Calculated properties

Y2SbS (R-3m) | r2SCAN+rVV10 | mean atoms-in-molecules (AIM) charge on Y 1.73 e | mean atoms-in-molecules (AIM) charge on Sb -1.78 e | mean atoms-in-molecules (AIM) charge on S -1.67 e
YMn6Si6 (P6/mmm) | r²SCAN | mean atoms-in-molecules (AIM) charge on Y 1.61 e | mean atoms-in-molecules (AIM) charge on Mn 0.16 e | mean atoms-in-molecules (AIM) charge on Si -0.43 e
praseodymium indium chloride PrIn2Cl5 (Pnma) | r2SCAN+rVV10 | mean atoms-in-molecules (AIM) charge on Pr 2.16 e | mean atoms-in-molecules (AIM) charge on In 0.82 e | mean atoms-in-molecules (AIM) charge on Cl -0.76 e
lanthanum magnesium indium telluride LaMgInTe3 (Cmcm) | r2SCAN+rVV10 | mean atoms-in-molecules (AIM) charge on La 1.72 e | mean atoms-in-molecules (AIM) charge on Mg 1.58 e | mean atoms-in-molecules (AIM) charge on In 0.57 e | mean atoms-in-molecules (AIM) charge on Te -1.29 e
intermetallic Ca2LaNi3Pt6 (R-3m) | r²SCAN | mean atoms-in-molecules (AIM) charge on Ca 1.39 e | mean atoms-in-molecules (AIM) charge on La 1.68 e | mean atoms-in-molecules (AIM) charge on Ni 0.09 e | mean atoms-in-molecules (AIM) charge on Pt -0.79 e
triniobium germanide (Nb3Ge) (P4_2/n) | r²SCAN | mean atoms-in-molecules (AIM) charge on Nb 0.49 e | mean atoms-in-molecules (AIM) charge on Ge -1.47 e
C14H16N2O6 (P2_1/c) | r2SCAN+rVV10 | mean atoms-in-molecules (AIM) charge on C 0.55 e | mean atoms-in-molecules (AIM) charge on H 0.13 e | mean atoms-in-molecules (AIM) charge on O -1.21 e | mean atoms-in-molecules (AIM) charge on N -1.31 e
intermetallic Sr2Rh2Cu15 (R-3m) | r²SCAN | mean atoms-in-molecules (AIM) charge on Sr 1.34 e | mean atoms-in-molecules (AIM) charge on Rh -0.39 e | mean atoms-in-molecules (AIM) charge on Cu -0.13 e